Calculated properties

Within r2SCAN, Hf2RuRh in Fm-3m (on the lattice of Ti2RuRh) is found to have a resistivity at 300 K of 13.5 μΩ cm.
Within BEEF-vdW, Sc2HgIn in Fm-3m is found to have a density of states within about 0.2 eV of the Fermi level of 1.025 states/eV per atom and a mean Fermi velocity of 2.261 10⁵ m/s.
Within PBEsol, LaCd2SnGe in I4mm is found to have a bulk modulus of 65 GPa.
Cs2HgClBr3 in Immm was studied in r2SCAN, where its mean electron mass equals 0.56 electron masses.
RuNi2Cu in P-6m2 was studied in MACE-MPA-0 (machine-learned potential), where its energy of formation equals 0.11 eV per atom.
Sr2MgBi2 in Cmc21 was studied in r2SCAN, where its energy of formation equals -0.97 eV per atom.
Al2BiSe in R-3m was studied in r2SCAN (remark: doubtful), where its mean Fermi velocity equals 9.722 10⁵ m/s.
YZrCu2Ga2 in P-6m2 was studied in PBEsol, where its lowest optical phonon at the zone centre (negative if imaginary) equals 72.96 cm⁻¹.
ZrMo3S4Se2Te2 in P1 was studied in r²SCAN+D3(BJ), where its density of states within about 0.4 eV of the Fermi level equals 0.557 states/eV per atom.
Within r2SCAN, Co5Pd in P-3m1 (under an applied pressure of 5 GPa) is found to have a lowest optical phonon at the zone centre (negative if imaginary) of 70.10 cm⁻¹.
BeHgMgTe3 in Imm2 was studied in PBEsol, where its lowest optical phonon at the zone centre (negative if imaginary) equals 26.33 cm⁻¹.
Within PET-OMat-S (machine-learned potential), KGeAs in R3m is found to have a lowest optical phonon at the zone centre (negative if imaginary) of 84.34 cm⁻¹.
Within PBEsol, CaAg3Au2 in Imm2 is found to have a bulk modulus of 101 GPa.
Within PBEsol, IrPdCuAl in F-43m is found to have a calculated band gap of 0.00 eV.
Y2ScAlN4 in Pmmm was studied in PBEsol (remark: without LO-TO splitting), where its top optical phonon equals 658 cm⁻¹.
Li2NaAuO in P4/mmm was studied in PBEsol+D3, where its volume equals 13.5 Å³ per atom.
Within WC, CaLaLiS3 in C2/m is found to have a mean electron mass of 0.43 electron masses.
Within HSE06, bismuth oxysulfide in Pnnm (+1% uniaxial deformation along [001]) is found to have a calculated band gap of 1.60 eV.
Within r²SCAN+SOC, Ga4AlN3Sb2 in R3m (remark: doubtful) is found to have a density of states within about 0.2 eV of the Fermi level of 0.147 states/eV per atom.
Within PBEsol, Ra2ZnSO6 in Fm-3m is found to have an energy of formation of -1.75 eV per atom.
Sc2Se2Te in Immm was studied in PET-OMAD-S (machine-learned potential), where its lowest optical phonon at the zone centre (negative if imaginary) equals 45.07 cm⁻¹.
Within PET-OMAD-S (machine-learned potential), HfTaNbC2 in C2 is found to have a highest zone-centre vibration of the computed cell of 679.2 cm⁻¹ and an energy of mixing from HfNb2C2 and HfTa2C2 in the Immm structure of -2.258 meV/atom.
Within mBEEF, ScRhNiZn in F-43m is found to have an energy of formation of -0.63 eV per atom.
MnZn3Te4 in P-42m ((110)-plane biaxial strain: +0.8%) was studied in revM11, where its net moment equals 0.00 μB per atom.